At the r2SCAN+rVV10 level, a CuAu(101) coating on TiSi2(111) (C49 structure) shows an ideal work of separation (W_sep) of 2.30 J/m², an adhesion work (no more than twice the surface energy of the metal) of 2.30 J/m², a wetting angle of 51 degrees and an interfacial separation of 1.69 Å.
At the r2SCAN+rVV10 level, Cmcm HfTe5(010) on Pm-3m YMg(100) shows a separation work of 1.26 J/m², a shortest distance across the interface of 2.65 Å and a work function difference (HfTe5 minus YMg) of 0.87 eV.
According to r2SCAN+rVV10, the orthorhombic CaMnO3(100)/cubic HfO2(110) interface has a separation work of 1.79 J/m², a shortest distance across the interface of 2.10 Å and an interface dipole (ID) of 0.66 eV.
According to r2SCAN+rVV10, the hexagonal Ti(0001)/orthorhombic MgTi2O5(001) interface (remark: this method failed a lab check: work of separation) has a separation work of 3.42 J/m².
At the r2SCAN+rVV10 level, an Al(111) coating on K-terminated KMgF3(001) (cubic perovskite structure) (remark: the interface didn't stay intact; this method failed a lab check: a work of adhesion's change between two substrates) shows an ideal work of separation (W_sep) of 0.26 J/m², an adhesion work (no more than twice the surface energy of the metal) of 0.26 J/m² and a wetting angle of 138 degrees.
According to r2SCAN+rVV10, the hexagonal Re(10-10)/cubic TaC(100) interface has a separation work of 3.61 J/m², a shortest distance across the interface of 2.17 Å and a work function difference (Re minus TaC) of 1.22 eV.
According to r2SCAN+rVV10, a Cu(111) coating on B-terminated ScB2(0001) (aluminium diboride structure) has an ideal work of separation (W_sep) of 4.26 J/m², an adhesion work (no more than twice the surface energy of the metal) of 3.71 J/m², a wetting angle of 0 degrees and an interfacial separation of 1.77 Å.
At the r2SCAN+rVV10 level, a TiAl(101) coating on BeAl2O4(100) (olivine structure) (remark: this method failed a lab check: a work of adhesion's change between two substrates) shows an ideal work of separation (W_sep) of 1.72 J/m², an adhesion work (no more than twice the surface energy of the metal) of 1.72 J/m² and a wetting angle of 99 degrees.
According to r2SCAN+rVV10, RuAl(110) on SiC(10−10) (4H structure) (remark: this method failed its lab check) has an ideal work of separation (W_sep) of 3.27 J/m², an adhesion work (no more than twice the surface energy of the metal) of 3.27 J/m² and a wetting angle of 78 degrees.
At the r2SCAN+rVV10 level, the cubic Ta(110)/tetragonal Pb2ZrTiO6(110) [perovskite (100)] interface (remark: this method failed a lab check: work of separation) shows a separation work of 2.28 J/m².
According to r2SCAN+rVV10, a Pd(001) coating on WO3(010) (monoclinic tungsten trioxide structure) (remark: this method failed a lab check: a work of adhesion's change between two substrates) has an ideal work of separation (W_sep) of 0.74 J/m², an adhesion work (no more than twice the surface energy of the metal) of 0.74 J/m² and a wetting angle of 130 degrees.
At the r2SCAN+rVV10 level, the cubic Pd(100)/hexagonal PtSn(10-10) interface shows a separation work of 3.00 J/m², a shortest distance across the interface of 2.54 Å and a work function difference (Pd minus PtSn) of 0.65 eV.
According to r2SCAN+rVV10, Pm-3m RuAl(110) on Fdd2 Ag2O3(010) (remark: this method failed a lab check: work of separation) has a separation work of 7.07 J/m².
According to r2SCAN+rVV10, the cubic BeS(100)/tetragonal Zn3P2(001) interface has a separation work of 1.02 J/m², a shortest distance across the interface of 2.04 Å and an interface dipole (ID) of 1.63 eV.
According to r2SCAN+rVV10, a Sn(100) coating on N-terminated TaN(11−21) (ε-TaN structure) has an ideal work of separation (W_sep) of 1.47 J/m², an adhesion work (no more than twice the surface energy of the metal) of 1.19 J/m², a wetting angle of 0 degrees and an interfacial separation of 2.13 Å.
According to r2SCAN+rVV10, Pmn21 Cu3AsS4(110) on Fd-3m Mg2GeO4(111) has a separation work of 1.41 J/m², a shortest distance across the interface of 1.94 Å and an interface dipole (ID) of -1.46 eV.